Computed values

PbTiBa₂O₆ in P4/mmm, #123, pressure: 10 GPa
functional: PW91
calculated band gap: 0.32 eV

2H-Si₀.₅Ge₀.₅
functional: GW (G0W0@PBE)
calculated band gap: 0.80 eV
lab value: Si0.5Ge0.5 (alloy, amorphous): optical gap 1.45 eV (film, hydrogenated a-Si,Ge:H, about 50 at.% Ge, glow discharge, Tauc plot)

ordered GaTe₀.₂₅Se₀.₇₅ in P3m1, #156, under uniaxial strain of -1.2% in the [11-20] direction
functional: PBE+D3(BJ)
calculated band gap: 0.60 eV

ScAsSe₂Te in R3m, #160, using the ScSbSe₂Te cell parameters
functional: GW (G0W0@PBE)
remark: doubtful: the step to a band edge, which was taken from another method's bands, may not hold here
calculated band gap: 0.52 eV

ordered Sc₀.₅Al₀.₅N in P3m1, #156, under uniaxial strain of -1.2% in the [11-20] direction
functional: GLLB-SC
calculated band gap: 5.56 eV

Cd₃S₂Se in P3m1, #156
functional: B3LYP
calculated band gap: 1.81 eV

Al₂NiCo in Pm, #6, ε_biax = -1.6% in the (001) plane
functional: DFT (PBEsol)
calculated band gap: 0.00 eV

ordered Mg₀.₅Zn₀.₅F₂ in Cmmm, #65, strained +1.5% in shear between [010] and [001]
functional: DFT-LDA
calculated band gap: 5.12 eV

ordered Sn₀.₅Si₀.₅O₂ in Cmmm, #65, using the GeSiO₄ cell parameters
functional: PBEsol+U
calculated band gap: 3.91 eV

Re₂SSe₂Te in P3m1, #156
functional: rVV10
calculated band gap: 0.00 eV

Ni₂Ti₂NbSi₃ in Pm, #6
functional: vdW-DF
calculated band gap: 0.00 eV

zincblende SiC
functional: HSE06@PBE
calculated band gap: 2.26 eV
lab value: band gap 2.36 eV (3C, 300 K)